formula; space group; case; theory; remark; result
Cu2O; Pn-3m; vacancy of Cu next to interstitial H, charge 0, C3v symmetry, local vibrational mode: the 3rd highest of 5, mostly of atoms other than the defect's H, in a phonon gap; PBEsol at r2SCAN's lattice; "its lab check passed, but had no case like this; may depend on the cell's size and k-points"; harmonic vibrational frequency 477 1/cm
reaction ScCp3* → Sc(cyclo[CCHCHCHCH])Cp2* + H* on Al/Sc-terminated Al3Sc(111) precovered with 6.9 CH3 per nm²; -; 2.03 nm² cell; harmonic transition-state theory on optB88-vdW//rev-vdW-DF2; "the same calculation in rev-vdW-DF2 missed its lab check on clean surfaces' barriers; the surface itself rearranges; the layer rearranges into a higher form than its reference, and a lower one may exist; may be too fast, as any rise to the separated fragments isn't counted"; "log10 of the forward rate constant in s⁻¹ at 200 °C -0.1; log10 of the forward rate constant in s⁻¹ at 300 °C 2.0; log10 of the forward rate constant in s⁻¹ at 400 °C 3.4; log10 of the reactive sticking coefficient at 300 °C, neglecting site blocking by the layer -8.5"
θ-Al2O3; C2/m; F on O's site next to Ga on Al's site, charge 0, spin 1/2, on the Al site with 4 O at a mean 1.77 Å and the O site with 3 Al at a mean 1.83 Å, about Cs symmetry, nucleus: Al with 6 O at 1.82 to 2.02 Å, 3.25 Å from the atom with the most spin, mean of 2 alike; hybrid DFT (HSE06); "this charge is never the stable one; the isotropic part lacks core polarization"; "²⁷Al Fermi contact coupling A_iso 21.6 MHz; b(²⁷Al) = (A_∥ − A_iso)/2 1.09 MHz"
cubic BAs; F-43m; vacancy of As next to interstitial H, charge +1, C3v symmetry, local vibrational mode: the highest of 3 found about its light atoms, mainly a stretch of B-H; DFT (r2SCAN); -; "harmonic vibrational frequency 2467 1/cm; harmonic vibrational frequency (64-site supercell, single k-point) 2464 1/cm; harmonic LVM frequency ω after D-for-H substitution at the defect 1816 1/cm; ω_harm (¹¹B → ¹⁰B at one B site 1.20 Å from the defect H) 2477 1/cm"
amorphous InGaZnO_x (In/Ga/Zn molar ratio 1/3/2); -; Zn atom (bonded to 4 O at 1.94 to 2.10 Å), defect-free, quenched sample 6; DFT (r2SCAN); "such values missed their lab check; a learned potential made the glass"; "nuclear quadrupole coupling constant C_Q of ⁶⁷Zn 35.6 MHz; asymmetry η_Q of the quadrupole coupling tensor 0.14"
B diffusion along the Σ3 (110) twist grain boundary in bcc W; -; -; DFT (r2SCAN); this method missed its lab check; E_seg relative to the most stable bulk W site (negative = bound) -1.65 eV
4H-SiC; P63mc, hexagonal; hydrogen at an interstitial site complexed with vanadium at the silicon position, on the quasi-cubic site of Si, net spin 1 μB at charge +1 and 2 μB at charge 0; hybrid DFT (HSE06); such values missed their lab check; "Franck–Condon energy E_FC in final charge state +1, from the ground-state geometry of initial charge state 0 0.50 eV; Huang-Rhys parameter for charge state +1, from the relaxed geometry of charge state 0 14; effective mode energy in charge state +1, one-dimensional +1/0 configuration coordinate 32 meV; Franck–Condon energy E_FC in final charge state 0, from the ground-state geometry of initial charge state +1 0.53 eV; Huang-Rhys parameter for charge state 0, from the relaxed geometry of charge state +1 16; effective mode energy in charge state 0, one-dimensional +1/0 configuration coordinate 29 meV"
ZrSiO4; I41/amd; Ru on Zr's site, in the growth that favours it most, with chemical potentials relative to the elements of -1.39 eV for Ru and -9.29 eV for Zr; r2SCAN with HSE06 band edges; not checked against measurements; formation energy (E_F = E_g/2) 2.77 eV
a 4-atom Co cluster on TiN(111), with a full layer of O in the places of the next N, and H on one O in three; -; unreacted with the surface; RPBE; "the same calculation in r2SCAN+rVV10 missed its lab check; rests on an intact structure that is metastable against reacting with the surface; an idealized termination"; heaped or upright minus flat-lying energy difference -1.36 eV
amorphous Ga-Zn-O with Ga:Zn = 5:1; -; "Ga atom (bonded to 4 O; 3.60 Å from the defect) at interstitial H (charge -1; as a hydroxyl; nearest metals Ga at 2.3 Å, Ga at 2.3 Å, Zn at 3.0 Å, Ga at 3.0 Å and Ga at 3.1 Å)"; LAK on r2SCAN geometries; "such values missed their lab check; a learned potential made the glass; the structure isn't a minimum in HSE06; metals trap two of the electrons"; ⁷¹Ga quadrupole coupling constant (C_Q) -16.8 MHz
bare (010) surface of β-Ga2O3; -; "etch step (*F)(*O)2(*OH)GaF2 → the surface without it + GaF3(g) (GaF3 leaving; once the site has reacted with 3 HF), 1.37 nm² cell"; HSE06-D3(BJ)//r2SCAN+rVV10; "it's only for a move to another site; the saddle may be that of another motion; the surface is metastable, as it has a lower form"; calculated thin-slab band gap including surface states at the transition state 2.97 eV
surface decomposition of CH2NH2* to CH2NH* + H* on the Si termination of Mo5Si3(110); -; -; optB88-vdW//rev-vdW-DF2; not checked against measurements; reaction energy for separately adsorbed reactants and products -0.68 eV
single adatom of Mg on a one-layer-thick MoSe2 sheet; -; unreacted with the surface; r2SCAN+rVV10; this method missed its lab check; adatom adsorption energy vs. free atom, sign chosen so that positive means bound 0.42 eV
Si vacancy with added 3 H near the interface of pseudomorphic Si0.5Ge0.5 on Si(001); -; 3.4 Å into the Si from interface 1; DFT (r2SCAN); "one site in one model; not checked against measurements"; "binding energy (positive if bound) relative to 3 separate atoms of interstitial H 6.8 Å into the Si (Fermi level at the VBM of Si0.5Ge0.5) 6.79 eV; binding energy (positive if bound) relative to 3 separate atoms of interstitial H 6.8 Å into the Si (Fermi level at mid-gap of Si0.5Ge0.5) 6.34 eV; binding energy (positive if bound) relative to 3 separate atoms of interstitial H 6.8 Å into the Si (Fermi level at the CBM of Si0.5Ge0.5) 5.48 eV"
transition state for Si diffusion into Pt(111); -; 2.1 Si atoms/nm², between its most stable site on the surface and that up to 2.15 Å deep; rev-vdW-DF2; the saddle leads to a state with a displaced host atom; "Si local-mode frequency, lower of two normal to the migration path, host frozen 306 1/cm; frozen-host vibration frequency of the silicon atom for the harder of its two modes transverse to the path 477 1/cm"
wurtzite AlN; P63mc; Sb on N's site, net spin 3 μB at charge +3 and 2 μB at charge +2; DFT (r2SCAN); "the spin is unsure; such barriers missed their lab check, and real ones can be far lower"; "classical barrier to hole trapping by the defect in charge state +2, from configuration-coordinate curves 0.02 eV; hole capture barrier from Marcus theory (initial charge state +2) 0.02 eV"
a-SiO2 with an areal fluorine density of 4.1×10¹⁴ cm⁻²; -; ligand transfer F* + Al(C2H5)3 → C2H5* + AlF(C2H5)2, which hands C2H5 to a top Si atom (originally bonded to 3 O and 1 F), 1.45 nm² cell; HSE06-D3(BJ)//r2SCAN+rVV10; "r2SCAN+rVV10 missed its lab check on barriers; a higher saddle may lie on the way; one patch of a glass that a learned potential made; the surface is metastable, as it has a lower form"; "activation energy from the adsorbed state 0.96 eV; E_TS − E_separated reactants 0.18 eV; reverse activation energy from the adsorbed products 1.38 eV"
the reaction Cu(P(CH3)3)(Cp)* → Cu(cyclo[CCHCHCHCH])(P(CH3)3)* + H* on Al-terminated θ-CuAl2(001) precovered with 3.3 (Cp) per nm²; -; 1.83 nm² cell; rev-vdW-DF2; "this method missed its lab check on clean surfaces' barriers; the surface itself rearranges; the layer rearranges into a higher form than its reference, and a lower one may exist; the search may have missed a lower arrangement of the layer"; activation energy from the adsorbed reactant 0.99 eV
CH3NCH adsorbate on NiAl(100), Al-terminated; -; -; RPBE//rev-vdW-DF2; the same calculation in rev-vdW-DF2 missed its lab check; formation energy referenced to gas-phase CH4, NH3 and H2 1.66 eV
SiH2Cl2 on NiSi(111) with mixed Ni/Si termination and a dmap precoverage of 1.9 per nm²; -; 1.54 nm² cell, dmap: 1-dimethylamino-2-propoxide; RPBE//rev-vdW-DF2; "the same calculation in rev-vdW-DF2 missed its lab check on clean surfaces; an adsorbed state may be short-lived; only a state on top of the layer, and a chemisorbed one may have been missed; the layer has a lower arrangement that the search missed"; adsorption energy E_ads (negative = bound) 0.18 eV
cubic Y2O3; Ia-3, cubic; silicon at the yttrium position complexed with germanium at the yttrium position, charge 0, C1 symmetry, local vibrational mode: the 2nd highest of 4, mainly a stretch of O-Si; DFT (r2SCAN); its lab check passed, but had no case like this; "harmonic vibrational frequency 789 1/cm; wavenumber ν̃ in the harmonic approximation (Si-30 replacing Si-28 on the defect's Si site) 781 1/cm; ω_harm (¹⁶O→¹⁸O, one O at 1.68 Å from defect Si) 760 1/cm"
amorphous In-Zn-O with In:Zn = 2:1; -; "In atom (bonded to 5 O; 3.02 Å from the defect) at interstitial H (charge -1; as a hydroxyl; nearest metals In at 2.5 Å, Zn at 2.5 Å, In at 2.6 Å, In at 2.7 Å and In at 3.0 Å)"; DFT (r2SCAN); "such values missed their lab check, which had only other elements; a learned potential made the glass; it may ionize in a larger cell; metals trap two of the electrons, and in HSE06 such forms are almost never as stable as charge +1"; "¹¹⁵In quadrupolar coupling constant C_Q 105 MHz; asymmetry η_Q of the quadrupole coupling tensor 0.87"
beta-Si3N4; P63/m, hexagonal; nitrogen-site vacancy complexed with oxygen at the nitrogen position, on the N site with 3 Si neighbours at a mean 1.73 Å and the N site with 3 Si neighbours at a mean 1.74 Å, net spin 0 μB at charge 0 and 1 μB at charge -1, in a metastable form at charge 0; hybrid DFT (HSE06); such energies were too low in their lab check; "vertical photoluminescence energy for electron capture at charge 0 1.19 eV; E_abs for electron photoemission to the conduction band from q = -1 (vertical) 3.44 eV; vertical PL energy, valence band hole captured by the defect at q = -1 2.33 eV; vertical photoionization energy for hole emission from charge state 0 4.57 eV"
diamond cubic Si; -; copper at an interstitial site complexed with zinc on a lattice site, net spin 1 μB at charge 0 and 0 μB at charge -1; DD-r2SCAN; such values missed their lab check; luminescence band width at 0 K for capture of an electron by the defect with charge 0 0.11 eV